Computed values

Compound; Case; Functional; Remark; Isotropic ⁶⁹Ga hyperfine coupling a [MHz]; Axial ⁶⁹Ga hyperfine coupling b (A∥ = a + 2b) [MHz]
wurtzite GaN; interstitial molybdenum atom, charge +2, spin 1, about Cs symmetry, nucleus: Ga with 3 N at 1.81 to 2.07 Å, 1 Mo at 2.31 Å and 1 Ga at 2.73 Å, 2.31 Å from the atom with the most spin; DD-PBE0 on HSE06 geometries; the isotropic part lacks core polarization; -109; -1.35